Calculations on HfCl4 adsorbed on a full inhibitor layer of aniline (bound by aniline → C6H6N* + H*; 1.7 per nm²), less one molecule per cell, on clean a-HfO$_{2}$ surface (A = 1.19 nm² per cell) with rev-vdW-DF2//r2SCAN+rVV10 (remark: not checked against measurements; one patch of a glass that a learned potential made; the reference layer relaxed to a lower form) yield a molecular adsorption energy (negative if bound) of -2.56 eV.